{"formula": "ordered W0.5Mo0.5C", "sg": "P-6m2, no. 187", "xc": "r²SCAN", "net magnetization [Bohr magnetons per atom]": 0.00}
{"formula": "LaBSe3", "sg": "Pna2_1, no. 33", "xc": "r²SCAN+rVV10", "average volume per atom [Å3/atom]": 23.8}
{"formula": "InBr(010) surface", "sg": "Cmcm, no. 63", "xc": "r²SCAN+rVV10", "ionization energy [eV]": 4.41}
{"formula": "GdSeBr", "sg": "Pmmn", "xc": "r²SCAN+rVV10", "density [g/cc]": 5.59, "decomposition energy (negative if stable) [meV/atom]": 19, "crystal binding energy relative to isolated atoms [eV atom⁻¹]": 4.95}
{"formula": "LiTe2O4Cl", "sg": "P4/mmm", "xc": "G0W0@r²SCAN", "theoretical E_g (G0W0) [eV]": 1.61}
{"formula": "LaRbO2", "sg": "R-3m, no. 166", "xc": "r²SCAN+rVV10", "heat of formation [eV atom⁻¹]": -2.89}
{"formula": "RhScSi", "sg": "Pnma, no. 62", "xc": "r²SCAN", "average volume per atom [Å3/atom]": 15.9}
{"formula": "UZnBa2O6", "sg": "Fm-3m, no. 225", "xc": "r²SCAN", "density [g/cc]": 7.56, "decomposition energy (negative if stable) [meV/atom]": 5, "crystal binding energy relative to isolated atoms [eV atom⁻¹]": 5.83}
{"formula": "SnZn2S4", "sg": "I-4, no. 82", "xc": "r²SCAN+rVV10", "net magnetization [Bohr magnetons per atom]": 0.00}
{"formula": "MgW2S7", "sg": "C2", "xc": "r²SCAN", "ε_∞ (r2SCAN)": 4.85}
{"formula": "LiLaSb", "sg": "F-43m", "xc": "r²SCAN", "average volume per atom [Å3/atom]": 25.9}
{"formula": "LiZn2GaO4", "sg": "Pc", "case": "compare: mixture", "xc": "PBEsol against the same mixture", "PBEsol energy relative to the mixture of competing phases [meV/atom]": 1}
{"formula": "magnesium-doped GaAs with a dopant concentration of 10^17.05 cm⁻³, annealed at 600 °C after growth at 800 °C, an anion share of 0.7 and a hydrogen partial pressure of 10^−4 bar", "xc": "VASP (PBEsol)", "log10 p (cm^-3)": 17.05, "acceptor level above the valence band maximum [eV]": 0.0202, "log10 of the compensating charge density in cm⁻³": 14.55, "dopant chemical potential relative to saturation [eV]": -0.770}
{"formula": "NiTiAs", "sg": "F-43m, no. 216", "xc": "r²SCAN+rVV10", "density [g/cc]": 6.82, "decomposition energy (negative if stable) [meV/atom]": 153, "crystal binding energy relative to isolated atoms [eV atom⁻¹]": 4.99, "electronic density of states at the Fermi level N(E_F) [per eV per atom]": 0.77}
{"formula": "AlYO3", "sg": "Pnma, no. 62", "xc": "LDA", "theoretical lowest direct bandgap [eV]": 5.71}
{"formula": "Ru2CaSi2", "sg": "I4/mmm, no. 139", "xc": "r²SCAN+rVV10", "theoretical VBM–CBM gap [eV]": 0.00}
{"formula": "HfPdAs", "sg": "P-62m", "xc": "r²SCAN", "average volume per atom [Å3/atom]": 17.0}
{"formula": "HfO2: monoclinic HfO2 with 1 F and 2 H added, in charge state +1, structure 5f4c41", "xc": "Our DFT code (PBEsol)", "energy relative to the initial configuration [eV]": -0.80}
{"formula": "RhOF", "sg": "Pna21", "xc": "r²SCAN", "heat of formation [eV atom⁻¹]": -1.16}
{"formula": "LiMgHf2Ge2", "sg": "P-4m2", "xc": "GGA-PBE", "density [g/cc]": 8.22, "decomposition energy (negative if stable) [meV/atom]": 41, "crystal binding energy relative to isolated atoms [eV atom⁻¹]": 4.38, "electronic density of states at the Fermi level N(E_F) [per eV per atom]": 0.35}
{"formula": "ordered Hf0.5Zr0.5Br2Cl2", "sg": "P2/c, no. 13", "xc": "HSE", "theoretical VBM–CBM gap [eV]": 3.80}
{"formula": "WS2, doped with 10^20.7 cm⁻³ Nb, grown at 900 °C with anion share 0", "xc": "VASP (PBEsol with hybrid band edges)", "log10 p (cm^-3)": 20.70}
{"formula": "Ga3Mo2Zr3B(10-10) surface", "sg": "P6_3/mcm, no. 193", "xc": "r²SCAN", "specific surface energy [J/m^2]": 1.88}
{"formula": "Ga5IrTi3H", "sg": "P-6, no. 174", "case": "no spin", "xc": "r²SCAN", "average volume per atom [Å3/atom]": 14.2}